First-principles data

MS-PBEl predicts that tetragonal Si<sub>5</sub>C<sub>3</sub> (space group #121) (+3% uniaxial deformation along [001]) has a volume of 13 Å³ per atom.
DFT-LDA predicts that Ti2VPt (space group P4/mmm) has a volume of 14 Å³ per atom.
optPBE-vdW gives Sc3AlSi2 (space group Immm) a volume of 19 Å³ per atom.
DFT-LDA gives ScBiAl2O6 (space group R3) a volume of 10 Å³ per atom.
r²SCAN gives tetragonal AlCu2S4Sc (space group I-42m, #121) a volume of 20 Å³ per atom.
PET-OMAD-S (machine-learned potential) predicts that YCuOTe (space group P4/nmm) has a volume of 18 Å³ per atom.
r²SCAN gives orthorhombic HfZrPt<sub>2</sub>Ga<sub>4</sub> (space group #38) (at 12 GPa) a volume of 16 Å³ per atom.
PET-MAD-S 1.6 (machine-learned potential) gives monoclinic TlScCl<sub>2</sub>F<sub>4</sub> (space group #12) a volume of 18 Å³ per atom.
MACE-MPA-0 (machine-learned potential) gives orthorhombic MgCaO<sub>2</sub> (space group #59) a volume of 12 Å³ per atom.
r²SCAN+SOC gives tetragonal CaLa<sub>2</sub>InN (space group #123) a volume of 26 Å³ per atom.
r²SCAN+SOC gives monoclinic Zr<sub>4</sub>CB<sub>3</sub> (space group #10) a volume of 14 Å³ per atom.
Tersoff (force field) gives orthorhombic Ge<sub>3</sub>Si<sub>7</sub> (space group #44) (-0.5% uniaxial deformation along [010]) a volume of 21 Å³ per atom.